DFT results

optB88-vdW//rev-vdW-DF2 run on dissociation of adsorbed RhCl3 into adsorbed RhCl2 and adsorbed Cl on the Si-terminated (011) surface of MnP-type RhSi (b < a < c setting) precovered with 20.2 Rh per nm², surface cell area 1.58 nm² (remark: the same calculation in rev-vdW-DF2 missed its lab check on clean surfaces' barriers; the saddle is mainly another motion than the bond's breaking) finished: apparent activation energy relative to the gas-phase reactant = -5.92 eV
rev-vdW-DF2 run on bare (110)-oriented Mo, band of the bend of CH bonded to two C and two Mo (mixed with the C-C stretch of CH bonded to two C and Mo; the highest in wavenumber of 7 such; one mode per cell) at the reacting site after the step RuCp2 → Ru(C5H5)* + C5H5*, cell area 1.1 nm² (remark: such values missed their lab check in r2SCAN+rVV10; the product may have lower forms) finished: harmonic normal-mode frequency = 1321 cm⁻¹
rev-vdW-DF2 run on CN adsorbate on the CoAl(110) slab with mixed Al–Co termination and a pre-existing Al adlayer of 14.3 atoms/nm², surface cell area 0.91 nm² (remark: this method missed its lab check on clean surfaces) finished: E_f [CH4(g)/NH3(g)/H2(g) reference] = 1.98 eV, shift in adsorption energy vs. the clean surface (positive if weaker) = 0.35 eV
r2SCAN on HSE06 geometries run on cubic diamond (C), complex formed by a substitutional Mg impurity and a substitutional Al impurity, charge 0, spin 1/2, about Cs symmetry, nucleus: Al with 6 C at 1.88 to 2.26 Å and 1 Mg at 2.16 Å, part of the defect, 1.93 Å from the atom with the most spin finished: ²⁷Al nuclear quadrupole coupling constant (NQCC) = -7.27 MHz, net spin within the atom's Voronoi cell = 0.032 electrons